DFT results

| compound | space group | case | method | result |
|---|---|---|---|---|
| C₁₄GeSi | Imm2 | +0.75% biaxial strain in the (100) plane | GGA-PBE | maximum distance from Si to its first-shell neighbors 1.811 angstrom; (100) out-of-plane strain -0.200 % |
| HfSi₄Ti₃ | Pm | +2% uniaxial strain along [010] | GGA-PBE | maximum distance from Si to its first-shell neighbors 2.840 angstrom; average transverse strain -0.560 % |
| C54 TiSi2 | Fddd | -1% uniaxial strain along [001] | GGA-PBE | maximum distance from Si to its first-shell neighbors 2.802 angstrom; average transverse strain 0.149 % |
| GeHf₂N₈Si₂Zr | C2 | -1% uniaxial strain along [010] | GGA-PBEsol | maximum distance from Si to its first-shell neighbors 1.775 angstrom; average transverse strain 0.382 % |